DFT results

V(O)-mediated S(O) diffusion in ferroelectric orthorhombic HfO2 (path: the lowest for long-range travel along one line, charge +2) was studied in r2SCAN (remark: not checked against measurements), where its migration energy barrier equals 1.64 eV. the Ca surface vacancy on CrB-structured CaSi(001) with mixed Ca–Si termination (bulk-terminated surface) was studied in PBEsol (remark: the same calculation in r2SCAN missed its lab check on pure metals' adatoms; its lowest form is Si vacancy plus Si on Ca's site; a lower path may exist; this ideal face wouldn't be stable in equilibrium), where its activation energy for migration across [100] equals 2.50 eV and its saddle-point energy for migration across [100] relative to the path's lowest metastable state equals 1.65 eV. Within PBEsol on r²SCAN geometries, interstitial tungsten (W(i)) diffusion in Nb4N3 [I4/mmm, no. 139] (remark: not checked against measurements; a lower path may be missing) is found to have a migration barrier within the (001) plane of 2.81 eV, an Em (3D) of 3.07 eV and a solution energy at the highest saddle point, relative to bulk W of 10.67 eV. Interstitial gold (Au(i)) diffusion in zinc-blende Si0.5Ge0.5 [F-43m, no. 216] (an ordered alloy, path: the lowest for long-range travel, charge +1) was studied in HSE06 (remark: not checked against measurements), where its migration energy barrier equals 0.33 eV. Within r2SCAN, interstitial silicon (Si(i)) diffusion in Ti2CN [I4_1/amd, no. 141] (alloy with an ordered atomic arrangement) (remark: not checked against measurements) is found to have an energy barrier for migration parallel to [100] of 1.44 eV, an Em (3D) of 2.62 eV and a solution energy at the highest saddle point, relative to bulk Si of 8.53 eV. Within HSE06 on r²SCAN geometries, Ru migration by the vacancy mechanism in WC [P-6m2] (on W's site, paired with a vacancy of W) (remark: not checked against measurements; a hybrid on so coarse a k-mesh is unreliable in a metal; activation energies built on it missed their lab check) is found to have a migration barrier within the (001) plane of 4.54 eV and a maximum saddle-point energy of the dopant-moving jumps, with the lowest dopant–vacancy pair as zero of 4.54 eV. Within RPBE, the Ni adatom on Si-terminated fluorite NiSi2(311) (ideal cut, lowest-energy termination) (remark: the same calculation in r2SCAN missed its lab check on pure metals' adatoms; its lowest form is Ni on Si's site plus Si adatom; a lower path may exist; a lower form of the defect may exist; this ideal face wouldn't be stable in equilibrium) is found to have a barrier height for migration along the [0-11] direction of 0.81 eV, a saddle-point energy for migration along [0-11] relative to the path's lowest metastable state of 0.66 eV, a height of the saddle point above the unreconstructed defect for motion along [0-11] of 0.66 eV, an activation energy for migration across [0-11] of 1.60 eV and a saddle-point energy for migration across [0-11] relative to the path's lowest metastable state of 1.46 eV. Within r2SCAN, diffusion of the Sc self-interstitial along the coincidence interface of Al3Sc(111) with N-terminated WC-type TaN(0001) (lattices matched 1:4 by surface cells, in-plane rotation 0°, TaN lattice strained to fit by -1.6% and -1.6%) (remark: this method missed its lab check; an idealized interface; the defect's lowest form includes an antisite, and might come apart; a path might leave an antisite behind; the defect probably lies lower away from the interface) is found to have a migration activation energy Ea,m parallel to [10-1] of 2.75 eV, a migration activation energy Ea,m parallel to [-12-1] of 2.75 eV, a minimum migration barrier over directions, relative to the bulk value of 1.95 eV and a migration barrier in the easiest direction minus the bulk's, plus the segregation energy of -0.10 eV. Within optB86b-vdW on r²SCAN geometries, interstitial gold (Au(i)) diffusion in WSi2 [I4/mmm, no. 139] (remark: not checked against measurements) is found to have a migration barrier within the (001) plane of 1.51 eV and an upper bound on the migration barrier for three-dimensional diffusion of 3.42 eV. Vacancy-assisted molybdenum migration in Cu [Fm-3m, no. 225] (occupying the Cu lattice site, associated with a missing Cu atom) was studied in RPBE on r²SCAN geometries (remark: not checked against measurements), where its Em (3D) equals 0.89 eV, its maximum saddle-point energy of the dopant-moving jumps, with the lowest dopant–vacancy pair as zero equals 0.89 eV and its solute–vacancy binding enthalpy at 0 K (positive when the pair is bound) equals 0.03 eV. Within PBEsol, an aluminum-site vacancy (V(Al)) in LiAl [Fd-3m, no. 227] (remark: the same calculation in r2SCAN missed its lab check on diffusion in compounds; its lowest form is Li vacancy plus Li on Al's site) is found to have a migration energy barrier of 1.14 eV and an activation energy for migration, measured from the lowest-lying metastable configuration on the path of 0.73 eV. Within HSE06 on r²SCAN geometries, interstitial silicon (Si(i)) diffusion in NbN [P-6m2, no. 187] (remark: not checked against measurements; a hybrid on so coarse a k-mesh is unreliable in a metal) is found to have a migration barrier within the (001) plane of 1.84 eV. Within DD-PBE0, diffusion of the O vacancy along the (10-14) twin boundary in corundum Al2O3 (in the +2 charge state) (remark: not checked against measurements; no finite-size charge correction; the two grains differ in potential) is found to have a migration activation energy Ea,m parallel to [-12-10] of 1.04 eV, a migration activation energy Ea,m parallel to [-2021] of 0.90 eV and a minimum migration barrier over directions, relative to the bulk value of -1.00 eV. Within HSE06, O migration by the vacancy mechanism in CaF2 [Fm-3m] (path: the lowest for long-range travel, on F's site, paired with a vacancy of F, charge 0) (remark: not checked against measurements) is found to have a migration energy barrier of 1.04 eV, a migration volume (positive if pressure raises the barrier) of 0.9 Å^3, a rate of change of the diffusion barrier with equibiaxial tensile strain in the (001) plane, lowest value over orientations of -79 meV/%, a rate of change of the diffusion barrier with equibiaxial tensile strain in the (001) plane, highest value over orientations of 29 meV/%, a min. dE_m/dε over orientations (uniaxial stress ∥ [110], tensile ε > 0) of -44 meV/% and a maximum strain derivative of the migration barrier over orientations, uniaxial stress along [110] (tensile strain positive) of 8 meV/%. Within PBEsol on r²SCAN geometries, interstitial cobalt (Co(i)) diffusion in Ti2AlC [P6_3/mmc, no. 194] (remark: not checked against measurements) is found to have a migration barrier within the (001) plane of 0.56 eV, an upper bound on the migration barrier for three-dimensional diffusion of 5.01 eV and a solution energy at the highest saddle point, relative to bulk Co of 1.23 eV. Interstitial aluminum (Al(i)) diffusion in MoP [P-6m2, no. 187] was studied in PBEsol on r²SCAN geometries (remark: not checked against measurements), where its migration barrier within the (001) plane equals 1.13 eV, its Em (3D) equals 1.29 eV and its solution energy at the highest saddle point, relative to bulk Al equals 5.89 eV.